Calculated properties

[PBE0-D3(BJ)//ωB97X-D3(BJ)] gaseous MoH2Cl4, name: tetrachlorodihydridomolybdenum (remark: not checked against measurements; the neutral has a lower form; this method's vertical and adiabatic electronic energies are in an impossible order, so at least one is poor): EA (adiabatic, to the rearranged anion) = 3.96 eV
[r2SCAN with HSE06 band edges] MgZn7Se8 (space group F-43m), interstitial Ti, an ordered alloy (remark: a lower state may be missing; less sure for a partly filled d or f shell; the host's gap may be too narrow): (2+/1+) defect level above the top of the valence band = 1.49 eV, (2+/1+) defect level below the bottom of the conduction band = 1.01 eV
[RPBE//r2SCAN+rVV10] hydrogen-passivated Si0.5Ge0.5(100)-2×1 surface with a single H bonded to every dimer atom, etch step (*GeH)(*Si)2Si(OH) + H2O(g) → (*Si)2Si(OH)2 + *GeH2 (H2O breaking the Si-Ge dimer bond), Si site with initial bond lengths Si–O 1.66 Å, Si–Si 2.35 and 2.36 Å, Si–Ge 2.47 Å, cleavage of the 2.47 Å bond, 1.22 nm² surface cell (remark: r2SCAN+rVV10 missed its lab check on barriers; one random arrangement of the alloy): activation energy from the adsorbed state = 1.36 eV
[r²SCAN] ordered Mg0.25Zn0.75Se (space group No. 215), phosphorus at an interstitial site, ordered phase of the alloy (remark: the spin is unsure; a lower state may be missing): number of unpaired electrons in the +1 charge state = 0.0, number of unpaired electrons in the 0 charge state = 1, number of unpaired electrons in the -1 charge state = 0.0, P local moment for q = 0 (PAW sphere) = 0.27 Bohr magnetons
[BEEF-vdW on rev-vdW-DF2 geometries] bare Ni(111) surface, ordered monolayer of the thiol C11H24OS (R-SH → RS* + ½ H2, R = 11-hydroxyundecyl), surface density 4.81 molecules per nm², 1 in each cell (remark: not checked against measurements; uncertain by about 0.2 μB): spin moment change Δms of the FM slab on coating = -0.5 μB per molecule
[r2SCAN+rVV10] Pca2₁ ZrO2 with 6.25% Mg on cation sites, compensated by vacancies on 3.12% of O sites, in-plane lattice fixed to the polar phase's (001) plane at -2% biaxial strain, most stable orientation of this phase, one Zr30Mg2O62 special quasirandom structure (remark: not checked against measurements): shortest cell edge in the pseudocubic setting = 4.966 Å, length of the middle pseudocubic axis = 5.134 Å, longest pseudocubic lattice parameter = 5.275 Å
[r2SCAN on HSE06 geometries] monoclinic hafnia, zirconium replacing hafnium adjacent to yttrium replacing hafnium, charge +1, spin 1, about C1 symmetry, nucleus: Zr with 7 O at 2.00 to 2.27 Å, part of the defect, 3.65 Å from the atom with the most spin (remark: the sign means little, as η is near 1): CQ(⁹¹Zr) = -27.3 MHz
[rev-vdW-DF2] dissociation of adsorbed Co(CH3NC(CH3)NCH2) into adsorbed Co and adsorbed CH3NC(CH3)NCH2 on Co/Si-terminated CoSi2(110) (remark: this method missed its lab check; an earlier saddle may be higher): forward activation barrier from the adsorbed reactant = 0.28 eV
[r2SCAN+rVV10] a-C:H network whose H atomic fraction is 36% (represented by C96H54), one CO2 molecule, at one cell's bottleneck, in a ring of 23 C atoms, centred 1.52 Å from the nearest atom of the undisturbed glass, closest contact O to H 1.83 Å, at the transition state (remark: the glass is a bond-switching model; for the intact gas, which may also react with the glass): harmonic wavenumber ν̃ of the highest-frequency guest mode in a rigid glass matrix = 2440 1/cm, 2nd largest harmonic wavenumber of the guest species with the host immobilized = 1360 1/cm, 3rd highest harmonic vibrational wavenumber of the guest in the rigid glass = 550 1/cm, ω_harm of the guest (4th highest mode, fixed host) = 510 1/cm, ω_harm of the guest (5th highest mode, fixed host) = 380 1/cm, ω_harm of the guest (6th highest mode, fixed host) = 230 1/cm
[r2SCAN+rVV10 on rescaled rev-vdW-DF2 geometries] substitutional Ag on one Al site 2.9 Å below the Al-terminated NiAl(100) surface (remark: the same calculation in rev-vdW-DF2 missed its lab check on pure metals): E_seg (vs. equivalent site 5.7 Å deep, negative when this site is preferred) = -0.43 eV
[r²SCAN] amorphous oxide with a metal composition of In:Ga:Zn = 1:4:1, O atom (bonded to 1 In, 1 Ga and 1 Zn; 2.89 Å from the defect) at an O vacancy (charge 0; the missing O was bonded to 2 Ga and 1 Zn; nearest metals Zn at 1.3 Å, Ga at 1.5 Å, Ga at 2.9 Å, Ga at 3.2 Å and Ga at 3.3 Å) (remark: such values missed their lab check; a learned potential made the glass): electric quadrupole coupling constant C_Q of the O-17 nucleus = 4.99 MHz, electric-field-gradient (EFG) asymmetry η = 0.18
[r²SCAN] Ge (Fd-3m) with V on 0.781% of the Ge sites (3.4×10²⁰ cm⁻³), periodic array of neutral dopants, at the undoped r2SCAN lattice, no spin-orbit coupling, conduction band edge taken at L (remark: the same calculation in HSE06 missed its lab check): Burstein–Moss shift ΔEBM (undoped host, rigid bands, same hole concentration) = 0.421 eV, Drude effective mass for an equal density of holes in the rigid bands of the undoped host = 0.267 m_0, unscreened plasma frequency ħω_p (rigid-band model of the undoped host, same hole density) = 1.33 eV
[r²SCAN] zincblende gallium arsenide (space group No. 216), sulfur replacing arsenic adjacent to carbon replacing arsenic, charge 0, Cs symmetry, local vibrational mode: the 3rd highest of 3, mainly a stretch of Ga-C: ν_harm = 539 1/cm, harmonic vibrational frequency (64-site supercell, single k-point) = 542 1/cm, harmonic LVM frequency (defect carbon as ¹³C instead of ¹²C) = 519 1/cm
[optB88-vdW//rev-vdW-DF2] reaction Si2Cl6* → 2 SiCl3* on Co/Si-terminated CoSi(100) precovered with 2.6 Me-amd per nm², 1.56 nm² cell, Me-amd: N,N'-dimethylacetamidinate (remark: the same calculation in rev-vdW-DF2 missed its lab check on clean surfaces' barriers; the barrier may be too high, as the path starts above the reactants' lowest state; the barrier may be too low, as DFT didn't follow the whole path): forward activation barrier from the adsorbed reactant = 1.28 eV, ETS relative to the gas-phase reactant = -0.22 eV
[RPBE//r2SCAN+rVV10] β-ZrF4(100) bearing one additional ZrF4 unit, reaction Zr(CH3COO)2* + F* + CH3COOH(g) → Zr(CH3COO)3* + HF(g) at the added Zr atom (originally bonded to 6 F), surface unit cell of 1.54 nm² (remark: not checked against measurements; crowded by its periodic images): ligand uptake energy (negative = exothermic) = 0.26 eV
[PW6B95-D3(BJ)//ωB97X-D3(BJ)] product complex of the gas-phase protolysis Rh(EtCp)(CO)2 + N2H4 → Rh(NH2NH)(CO)2 + EtCpH, singlet; EtCpH: 1-ethylcyclopentadiene (remark: not checked against measurements): ΔH(298 K) relative to separated reactants = 57.0 kJ mol⁻¹
[LAK on r2SCAN geometries] amorphous In-Zn mixed oxide with a molar In-to-Zn ratio of 2:1, O atom (bonded to 3 In and 1 Zn; 3.77 Å from the defect) at an O vacancy (charge 0; the missing O was bonded to 3 In and 1 Zn; nearest metals In at 2.0 Å, In at 2.1 Å, In at 2.5 Å, Zn at 2.8 Å and In at 3.0 Å) (remark: such values missed their lab check; a learned potential made the glass; it may ionize in a larger cell): electric quadrupole coupling constant C_Q of the O-17 nucleus = 1.98 MHz
[PBEsol] Ta/Li co-substituted anatase TiO2 with 3 Ta and 1 Li on the Ti sublattice per 16 f.u., lowest-energy configuration found, zero stress, Pmm2, a ≤ b along the ideal anatase axes, single domain, 0 K, clamped (constant strain) (remark: the same calculation in r2SCAN+rVV10 missed its lab check; the cell is polar, so this may be a frozen ferroelectric's response): large-signal permittivity along b over ±1 MV/cm = 85.9, induced polarisation along the b axis at 1 MV/cm = 7.51 μC cm⁻², stored energy density U under an electric field of 1 MV/cm along b = 3.27 J/cm³
[r²SCAN] amorphous Ga-Zn mixed oxide with a molar Ga-to-Zn ratio of 5:1, O atom (bonded to 3 Ga; 3.02 Å from the defect) at an O vacancy with one H 2.4 Å away (charge -1; as H on metal; the missing O was bonded to 3 Ga; the metals nearest to the vacant site are Ga at 1.5 Å, Ga at 1.7 Å, Ga at 2.1 Å, Ga at 3.1 Å and Zn at 3.4 Å) (remark: such values missed their lab check; a learned potential made the glass; metals trap two of the electrons): electric quadrupole coupling constant C_Q of the O-17 nucleus = 4.95 MHz, electric-field-gradient (EFG) asymmetry η = 0.13
[HISS] 4H-silicon carbide, phosphorus replacing silicon adjacent to phosphorus replacing carbon, on a hexagonal C lattice site and a quasi-cubic Si lattice site, total spin moment 1 μB in the +1 charge state and 0 μB in the 0 charge state (remark: one charge is never the lowest (negative U); such values missed their lab check): classical (Franck-Condon) emission energy for radiative electron capture at charge +1 = 0.14 eV, vertical optical ionization energy, electron to the conduction band, initial charge state 0 = 1.79 eV, vertical emission energy for radiative capture of a hole by the defect in charge state 0 = 1.89 eV, vertical valence-band-to-defect transition energy, initial charge +1 = 3.55 eV
[r2SCAN+rVV10] orthorhombic (Pca2_1) ZrO2(001) ferroelectric capacitor with Mo(110) electrodes at zero bias, 8 cation planes thick, bcc Mo strained to fit the film, abrupt single-domain model, polarization counted from cubic fluorite, with 1 O removed for each outermost cation at its top interface, polarized toward the top interface (remark: not checked against measurements): top-interface CBO shift from the stoichiometric-interface value = -0.96 eV
[r²SCAN] rhodium silicide (RhSi) (space group No. 62), silver diffusion by exchange with a vacancy, substitutional on the Si site, paired with a Si vacancy, b < a < c setting (remark: not checked against measurements; activation energies built on it missed their lab check): migration energy along [010] = 0.91 eV, upper limit on the migration energy for diffusion in all three dimensions = 2.03 eV, maximum saddle-point energy of the dopant-moving jumps, with the lowest dopant–vacancy pair as zero = 0.27 eV
[r²SCAN] added fluorine atom in amorphous Ta50Si20N30, individual cell, minimum-energy site, local environment: Ta at 2.15, 2.27, 2.28, 2.45 Å (remark: a most stable site has a host atom moved to another place, and a lower one may have been missed; a learned potential made the glass): F vibrational frequency (frozen host, lowest of three modes) = 238 1/cm, F vibrational frequency (host atoms fixed, middle of three modes) = 304 1/cm, highest of the three F vibrational frequencies with host atoms fixed = 419 1/cm
[harmonic transition-state theory on RPBE//rev-vdW-DF2] the reaction MoCl5* → MoCl4* + Cl* on Mo(321) precovered with 7.2 Cl per nm², 1.11 nm² cell (remark: the barrier may be too high, as the path starts above the reactants' lowest state; the layer rearranges into a higher form than its reference, and a lower one may exist; any barrier to entering the layer is left out; no saddle was found on the path): common logarithm of the reaction probability per surface collision from the gas phase at 300 °C, layer blocking not included = -15.8
[PBEsol molecular dynamics] Cl/Cu(111) with 9.1 Cl per nm² added to the bare surface, one impact of a neutral 50 eV Ar atom, vertical incidence, aimed 0.1 Å from the highest Cu, line passing 1.83 Å from an Cl at z = +1.6 Å and 1.97 Å from an Cl at z = +1.6 Å (z up from the top), slab 0 K (remark: not checked against measurements; one trajectory, not a mean): number of original slab bonds still broken between the remaining atoms after relaxation = 38, newly formed bond count in the slab among the atoms that remain, after relaxation = 32
[HSE06] wurtzite aluminum nitride (space group No. 186), hafnium replacing aluminum adjacent to germanium replacing aluminum, charge -1, spin 1/2, about Cs symmetry, nucleus: N with 3 Al at 1.88 to 1.90 Å and 1 Ge at 2.00 Å, 4.11 Å from the atom with the most spin, mean of 2 alike: ¹⁴N HFC principal value Aii (lowest in magnitude) = 14.1 MHz, principal component of A(¹⁴N) with the second-largest magnitude = 14.3 MHz, principal ¹⁴N hyperfine coupling constant of largest magnitude = 18.4 MHz, core contribution to A_iso(¹⁴N) = -0.99 MHz
[PBE0-D3(BJ)//ωB97X-D3(BJ)] gas-phase dissociative ionization e⁻ + CrO2(NMe2)2 → CrO2(NMe2)⁺ + NMe2 + 2 e⁻ (remark: not checked against measurements; the double hybrid and the other functionals disagree): thermochemical reaction threshold ΔE(0 K) = 11.00 eV
[RPBE//rev-vdW-DF2] AlCl2I* → AlClI* + Cl* on Al/Cu-terminated η2-CuAl(001) (axes b < c < a) (remark: the saddle is mainly another motion than the bond's breaking): forward activation barrier from the adsorbed reactant = 0.43 eV, ETS relative to the gas-phase reactant = -0.96 eV
[DD-PBE0 on HSE06 geometries] α-aluminum oxide, silicon replacing aluminum adjacent to magnesium replacing aluminum, charge -1, spin 1/2, about C1 symmetry, nucleus: O with 3 Al at 1.79 to 1.92 Å, 2.35 Å from the atom with the most spin (remark: this charge is never the stable one): ¹⁷O A_iso = -110 MHz, uniaxial hyperfine constant b of the oxygen-17 nucleus (A∥ = a + 2b) = -13.5 MHz, nuclear quadrupole coupling constant of ¹⁷O = 2.64 MHz, Voronoi spin population of the atom = 0.097 electrons
[HISS] near-interfacial Si-site C in the SiO2/4H-SiC(1-100) system, 4H-SiC side of interface 2, 0.3 Å deep, C_3O_1 site (remark: one site in one model; one charge is only metastable; the same calculation in HSE06 missed its lab check): Fermi level above the 4H-SiC VBM at which charge states 0 and -1 have equal formation energy = 3.92 eV, Fermi level above the 4H-SiC VBM at which charge states 0 and -2 have equal formation energy = 3.96 eV, Fermi level above the 4H-SiC VBM at which charge states -1 and -2 have equal formation energy = 4.01 eV
[r2SCAN with HSE06 band edges + a polaron self-interaction correction] zincblende zinc sulphide, phosphorus replacing sulfur, best-case growth conditions for incorporation, μ_P = -0.4 eV and μ_S = -1.77 eV with the elemental standard states as zero (remark: not checked against measurements): E_f(q = 0, EF = E_VBM) = 1.19 eV
[r²SCAN] amorphous Ga-Zn mixed oxide with a molar Ga-to-Zn ratio of 2:1, Ga atom (bonded to 4 O; 2.91 Å from the defect) at interstitial H (charge -1; as H on metal; nearest metals Zn at 1.6 Å, Ga at 1.8 Å, Ga at 2.9 Å, Zn at 3.1 Å and Zn at 3.2 Å) (remark: not checked against measurements; a learned potential made the glass; usually not the lowest form at this charge; without the cell's charged background, about 0.2 eV higher per unit of positive charge; with the core hole its sign may differ): initial-state ΔBE(Ga 1s) vs. the Ga mean in the defect-free film = -0.10 eV, initial-state ΔBE(Ga 1s) vs. the same atom without the defect = -0.01 eV